[r2SCAN meta-GGA] CuMnPo2 [P4/nmm]: magnetic polarization (J = μ_0M) from r2SCAN = 0.00 T
[r2SCAN meta-GGA] CoFe2 [I4/mmm]: magnetic polarization (J = μ_0M) from r2SCAN = 2.50 T
[r2SCAN meta-GGA] ZnFe [P4/mmm]: magnetic polarization (J = μ_0M) from r2SCAN = 1.18 T
[r2SCAN meta-GGA] D019 Fe3Ga [P63/mmc]: magnetic polarization (J = μ_0M) from r2SCAN = 1.78 T, self-consistent anisotropy field Ba at the r2SCAN level = -0.8 T, (BH)max upper limit (r2SCAN, self-consistent) = 0 kJ/m³, dimensionless magnetic hardness calculated self-consistently with r²SCAN = 0.00
[r2SCAN meta-GGA] cementite-type Co3C: magnetic polarization (J = μ_0M) from r2SCAN = 1.27 T, self-consistent anisotropy field Ba at the r2SCAN level = 1.2 T, (BH)max upper limit (r2SCAN, self-consistent) = 320 kJ/m³, dimensionless magnetic hardness calculated self-consistently with r²SCAN = 0.69
[r2SCAN meta-GGA] Hf2FeAl3 [Pmna]: magnetic polarization (J = μ_0M) from r2SCAN = 0.00 T
[r2SCAN meta-GGA] BiMn2Sb [Pnma]: magnetic polarization (J = μ_0M) from r2SCAN = 0.97 T
[r2SCAN meta-GGA] Fe2Al3Si [Fd-3m]: magnetic polarization (J = μ_0M) from r2SCAN = 0.00 T
[r2SCAN meta-GGA] Sn2CoMnTh [P4/nmm]: magnetic polarization (J = μ_0M) from r2SCAN = 0.00 T
[r2SCAN meta-GGA] Co2B [Pnma]: magnetic polarization (J = μ_0M) from r2SCAN = 0.97 T, self-consistent anisotropy field Ba at the r2SCAN level = 2.2 T, (BH)max upper limit (r2SCAN, self-consistent) = 186 kJ/m³, dimensionless magnetic hardness calculated self-consistently with r²SCAN = 1.07
[r2SCAN meta-GGA] FeB [Cmcm]: magnetic polarization (J = μ_0M) from r2SCAN = 1.39 T
[r2SCAN meta-GGA] Fe4Re [Fmmm]: magnetic polarization (J = μ_0M) from r2SCAN = 0.00 T
[r2SCAN meta-GGA] FeMnO3 [P-1]: magnetic polarization (J = μ_0M) from r2SCAN = 0.23 T